First-principles data

Calculations on La₂NiTiO₆ in P2₁/c, No. 14 with DFT (r2SCAN) yield a shear modulus μ of 81 GPa and an elastic modulus (E) of 209 GPa.
With DFT (r2SCAN), we obtain for KNi10Ge5 in P4/mmm a shear modulus μ of 44 GPa and an elastic modulus (E) of 113 GPa.
With DFT (r2SCAN), we obtain for Y₄GaTe₃ in Cmcm, No. 63 a shear modulus μ of 37 GPa and an elastic modulus (E) of 93 GPa.
Calculations on Nb₄VBi₂ in I4/mmm, No. 139 with DFT (r2SCAN) yield a shear modulus μ of 21 GPa and an elastic modulus (E) of 55 GPa.
With DFT (r2SCAN), we obtain for ReIr2 in Pnma a shear modulus μ of 200 GPa and an elastic modulus (E) of 514 GPa.
Calculations on Cs₃Pt₆Sn₂Ge₄ in Fmmm, No. 69 with DFT (r2SCAN) yield a shear modulus μ of 18 GPa and an elastic modulus (E) of 46 GPa.
With r2SCAN+rVV10, we obtain for CsAgHfTe3 in P21/m a shear modulus μ of 13 GPa and an elastic modulus (E) of 33 GPa.
Calculations on Sr₆Mn₂TiGe₃O₁₈ in P4mm, No. 99 with DFT (r2SCAN) yield a shear modulus μ of 130 GPa and an elastic modulus (E) of 319 GPa.
Calculations on CsRbGdLuO₄ in P2/m, No. 10 with r2SCAN+rVV10 yield a shear modulus μ of 51 GPa and an elastic modulus (E) of 130 GPa.
Calculations on Al24SnGe4TcO48 in Cm with DFT (r2SCAN) yield a shear modulus μ of 102 GPa and an elastic modulus (E) of 260 GPa.
Calculations on Sc15Ru8Pt8Si in F-43m with DFT (r2SCAN) yield a shear modulus μ of 64 GPa and an elastic modulus (E) of 169 GPa.
Calculations on Sr14Mg27Sb28 in P3 with DFT (r2SCAN) yield a shear modulus μ of 24 GPa and an elastic modulus (E) of 60 GPa.
Calculations on Na₄Pt₄Cu₃Ag in C2/m, No. 12 with DFT (r2SCAN) yield a shear modulus μ of 43 GPa and an elastic modulus (E) of 112 GPa.
Calculations on CsKLa₂Th₂Ti₂O₁₂ in Pmma, No. 51 with DFT (r2SCAN) yield a shear modulus μ of 37 GPa and an elastic modulus (E) of 94 GPa.
With DFT (r2SCAN), we obtain for tricopper silicide in Pmmn, No. 59 a shear modulus μ of 66 GPa and an elastic modulus (E) of 174 GPa.
Calculations on YbGa₃ in P6₃/mmc, No. 194 with DFT (r2SCAN) yield a shear modulus μ of 20 GPa and an elastic modulus (E) of 54 GPa.
With r2SCAN+rVV10, we obtain for ordered Hg₀.₅Cd₀.₅ in P6₃/mmc, No. 194 a shear modulus μ of 4 GPa and an elastic modulus (E) of 11 GPa.
Calculations on Fe₃AlN₄ in P4̄m2, No. 115 with DFT (r2SCAN) yield a shear modulus μ of 75 GPa and an elastic modulus (E) of 198 GPa.
Calculations on Ca₁₅Ge₈SiO₃₂ in P1, No. 1 with DFT (r2SCAN) yield a shear modulus μ of 46 GPa and an elastic modulus (E) of 117 GPa.
With r2SCAN+rVV10, we obtain for NaBa₄B₃N₆ in Im3̄m, No. 229 a shear modulus μ of 33 GPa and an elastic modulus (E) of 85 GPa.
Calculations on Zn₂GeSiAs₄ in I4̄, No. 82 with r2SCAN+rVV10 yield a shear modulus μ of 46 GPa and an elastic modulus (E) of 115 GPa.
Calculations on BaSrCaH4Cl2 in I4mm with DFT (r2SCAN) yield a shear modulus μ of 25 GPa and an elastic modulus (E) of 62 GPa.
Calculations on Ge2MoN4 in P63/mmc with DFT (r2SCAN) yield a shear modulus μ of 72 GPa and an elastic modulus (E) of 175 GPa.
Calculations on Cu₂MoTe₄ in I4̄2m, No. 121 with DFT (r2SCAN) yield a shear modulus μ of 13 GPa and an elastic modulus (E) of 33 GPa.